{"compound": "clean ruthenium (0001) surface", "system": "reaction CHO2* → CHO* + O* at a full inhibitor layer of HCOOH (bound by HCOOH → CHO2* + ½ H2; 7.6 per nm²), slab cell with a surface area of 1.57 nm²", "method": "transition-state theory on r²SCAN+rVV10", "remark": "this method missed its lab check on layers' densities and losses; a higher saddle may lie on the way; with estimated vibrations", "logarithmic forward prefactor log10(νf/s⁻¹) at 250 °C": 13.2, "common logarithm of the forward-reaction rate coefficient in s⁻¹ at 250 °C": -6.8}
{"compound": "ZnO (P63mc) with Ti on 2.78% of the Zn sites (1.2×10²¹ cm⁻³)", "system": "periodic array of neutral dopants, at the undoped r2SCAN lattice, no spin-orbit coupling", "method": "LAK on r²SCAN geometries", "remark": "not checked against measurements", "Fermi level relative to the conduction band minimum in the rigid-band model of the undoped host with the same number of electrons [eV]": 1.645, "rigid-band DOS at EF of the host at the same n-type carrier concentration [per eV per cm³]": 3.1e+21}
{"compound": "amorphous SiO2 with 4.1 OH per nm²", "system": "reaction O-H* + MoF6 → O-MoF5* + HF at a full inhibitor layer of bis(dimethylamino)dimethylsilane (bound by SiMe2(NMe2)2 + H* → SiC4H12N* + C2H7N; 2.1 per nm²), 1.45 nm² cell", "method": "rev-vdW-DF2//r²SCAN+rVV10", "remark": "not checked against measurements; one patch of a glass that a learned potential made; the slab has a lower form", "transition-state energy relative to the separated reactants [eV]": 0.84, "activation barrier from the adsorbed state [eV]": 1.44, "E(adsorbed products) − E(separated reactants) [eV]": 0.71, "ΔE, separated reactants → separated products [eV]": 0.32}
{"compound": "TiN(100) (bare) versus OH-terminated a-SiO2 at 4.1 per nm²", "system": "initial uptake of RuO4 after the inhibitor HCOOH (100 Pa; a full layer wherever it stays), P_prec = 10 Pa", "method": "transition-state theory on r²SCAN+rVV10 (no better than guessing on published processes)", "remark": "this method missed its lab check on sticking probabilities; first steps on ideal surfaces, not a film's selectivity; one patch of a glass that a learned potential made; the slab has a lower form; this approach missed its lab check on selectivity; uptake on SiO2 is rough", "log10(rate on TiN(100) / rate on SiO2) at 150 °C": 5.3, "log10(rate on TiN(100) / rate on SiO2) at 250 °C": 5.0, "log10(rate on TiN(100) / rate on SiO2) at 350 °C": 4.4}
{"compound": "a-InGaZnO (In:Ga:Zn = 4:2:3)", "system": "Zn atom (neighbours O at 1.92, 1.97 and 2.04 Å; H at 1.74 Å; nearest metal Zn at 3.02 Å; 1.74 Å from the defect) at an O vacancy holding one H (charge -1; as H on metal; the missing O was bonded to 2 In and 2 Zn; nearest metals Zn at 1.8 Å, Zn at 1.9 Å, In at 2.1 Å, In at 2.5 Å and Zn at 3.6 Å)", "method": "r²SCAN ΔSCF", "remark": "not checked against measurements; a learned potential made the glass; it may ionize in a larger cell; metals trap two of the electrons, and in HSE06 such forms are almost never as stable as charge +1; without the cell's charged background, about 0.2 eV higher per unit of positive charge", "XPS chemical shift ΔEb of the Zn 2p level relative to its mean in the defect-free film [eV]": 0.17}
{"compound": "gaseous (cyclopentadienyl)tris(dimethylamido)titanium (TiCp(NMe2)3)", "system": "C atom (bonded to H, 2 C and Ti; one of 5 alike), free molecule", "method": "r²SCAN on r²SCAN+rVV10 geometries", "ground-state q_Bader(C) [e]": -0.21, "Bader charge of C with the core hole (hole charge included) [e]": -1.30, "range (max − min) of C 1s shifts over like atoms in the initial-state approximation [eV]": 0.07}
{"compound": "monoclinic hafnium(IV) oxide", "space_group": "P21/c", "system": "tantalum-on-hafnium substitution neighboring a silicon-on-hafnium substitution, charge +1, C1 symmetry, local vibrational mode: the 2nd highest of 2, mainly a stretch of O-Si", "method": "HSE06 at r²SCAN's lattice", "remark": "its lab check passed, but had no case like this; may lie within the host's longitudinal optical band", "harmonic vibrational wavenumber [1/cm]": 870}
{"compound": "gaseous GeH(OH)2", "system": "name: hydridodihydroxogermanium", "method": "ωB97M-V//ωB97X-D3(BJ)", "Ge 4p component of the MO emptied upon vertical ionization [%]": 39, "O 2p component of the MO emptied upon vertical ionization [%]": 25, "Ge 4s component of the MO emptied upon vertical ionization [%]": 19, "H 1s component of the MO emptied upon vertical ionization [%]": 12, "hole-orbital weight outside the occupied free-atom shells (vertical ionization) [%]": 5, "root-mean-square radius of the orbital emptied on vertical ionisation [angstrom]": 1.7}
{"compound": "P42/nmc-phase HfO2 with 6.25% La and 6.25% Y cation substitution, compensated by vacancies on 3.12% of the O sites", "system": "zero external stress, random alloy modelled by one Hf28La2Y2O62 SQS", "method": "r²SCAN+rVV10", "remark": "the tetragonal cell is distorted, and is tetragonal only on average", "effective coordination number (ECN) of O": 3.4, "mean O bond length [angstrom]": 2.155}
{"compound": "low-density amorphous InGaZnO4 (5.24 g/cm³)", "system": "O atom (neighbours Ga at 1.79 Å (which has 4 O), Ga at 1.79 Å (4 O); 2.98 Å from the defect) at an O vacancy (charge +2; the missing O was bonded to 2 In and 2 Zn; nearest metals Zn at 2.3 Å, Zn at 3.1 Å, In at 3.1 Å and In at 3.2 Å), broadening = 1 eV, energy calibrated to expt. ZnO peak", "method": "r²SCAN with half a core hole", "remark": "such values missed their lab check; a learned potential made the glass", "onset energy of the oxygen K-edge NEXAFS spectrum at the 0.25 Mb level [eV]": 531.66, "intensity-weighted mean energy of the O K-edge absorption (528–548 eV) [eV]": 538.81, "E_peak (O K-edge XAS, peak 1 of 4) [eV]": 535.1, "O K-edge absorption peak energy (2nd of 4 peaks) [eV]": 537.2, "oxygen K-edge NEXAFS peak position (3rd peak out of 4) [eV]": 540.7, "energy position of peak 4 of 4 in the O K-edge X-ray absorption near-edge structure [eV]": 543.0}
{"compound": "RP Ca4Zr3O10", "system": "P21/c symmetry, under stress-free conditions", "method": "r²SCAN+rVV10", "remark": "not checked against measurements; the Ruddlesden-Popper cell can't hold tilts that may lower it", "ECN of Zr": 6, "maximum displacement of zirconium atoms from their ideal sites [angstrom]": 0.16, "maximum displacement of oxygen atoms from their ideal sites [angstrom]": 0.69}
{"compound": "gas-phase ion-pair formation e⁻ + MoCpMe(CO) → MoMe(CO)⁺ + Cp⁻ + e⁻", "method": "PBE0-D3(BJ)//ωB97X-D3(BJ)", "remark": "not checked against measurements; a ground state's spin is unsure", "reaction threshold energy from thermochemistry at 0 K [eV]": 8.99}